{"compound": "clean Si(111)-(2×2) adatom–rest-atom surface", "system": "surface Si atom (bonded to 4 Si, and to S of the adsorbate; level with the adsorbate-free surface's top heavy atom) beside intact adsorbed EtSH, adsorbed at an areal density of 0.65/nm²", "method": "PBEsol ΔSCF on r2SCAN+rVV10 geometries", "remark": "its lab check passed, but had no case like this; the real surface's full reconstruction is left out; at best metastable, as a reacted form is lower", "Si 2p3/2 core-level binding energy (CLBE, from the surface's pre-adsorption vacuum level, aligned to one measured peak) [eV]": 105.01, "Si 2p3/2 CLS relative to the substrate component [eV]": 0.78}
{"compound": "pristine NiSi(010) in the Pnma setting with b as the smallest lattice parameter", "system": "surface Si atom (bonded to 4 Ni and Si, and to N of the adsorbate; 0.2 Å above the adsorbate-free surface's top heavy atom) beside intact adsorbed SiMe3(NHSiMe3), adsorbed at an areal density of 0.44/nm²", "method": "RPBE ΔSCF on r2SCAN+rVV10 geometries", "remark": "its lab check passed, but had no case like this; the thin slab distorts; the surface is metastable, as it has a lower form; at best metastable, as a reacted form is lower", "Si 2p3/2 binding energy (referenced to the Fermi level, calibrated to one measured line) [eV]": 100.03, "Si 2p3/2 CLS relative to the substrate component [eV]": 0.35}
{"compound": "Si0.5Ge0.5(100)-2×1 with 1 ML of Cl (one on every dimer atom)", "system": "surface Si atom (bonded to 2 Si and Ge, and to O of the adsorbate; 3.5 Å below the adsorbate-free surface's top heavy atom) beside reacted H2O2 (split into 2 × OH (on Si)), adsorbed at an areal density of 0.82/nm²", "method": "HSE06 ΔSCF on r2SCAN+rVV10 geometries", "remark": "one random arrangement of the alloy; other products may be lower", "Si 2p3/2 core-level binding energy (CLBE, from the surface's pre-adsorption vacuum level, aligned to one measured peak) [eV]": 106.26, "Si 2p3/2 CLS relative to the substrate component [eV]": 0.83}
{"compound": "TMS-silylated amorphous SiO2 with 2.1 O-SiMe3 and 2.1 OH per nm²", "system": "surface Si atom (bonded to O and 2 C, and to O of the adsorbate; 1.5 Å below the adsorbate-free surface's top heavy atom) beside reacted acetone (turned into C4H9O (with CH3 from the slab, on Si)), adsorbed at an areal density of 0.69/nm²", "method": "PBEsol ΔSCF on r2SCAN+rVV10 geometries", "remark": "its lab check passed, but had no case like this; one small patch, and a learned potential made the glass; the surface is metastable, as it has a lower form; other products may be lower", "Si 2p3/2 core-level binding energy (CLBE, from the surface's pre-adsorption vacuum level, aligned to one measured peak) [eV]": 106.06, "Si 2p3/2 CLS relative to the substrate component [eV]": -2.07}